1. pyrochlore V2Y2O7, bismuth at the yttrium position, 1 out of 8: r2SCAN meta-GGA unit-cell parameter a 10.02 Å, ⟨d⟩ from the doped site to its 2 NNs 2.244 Å, lattice volume change on a per-atom basis 0.820 %
2. CuAu-type IrNb, tungsten at the niobium position, dopant: W, 12.5%: r2SCAN meta-GGA unit-cell parameter a 2.861 Å, unit-cell parameter c 3.852 Å, ⟨d⟩ from the doped site to its 12 NNs 2.781 Å, lattice volume change on a per-atom basis -0.513 %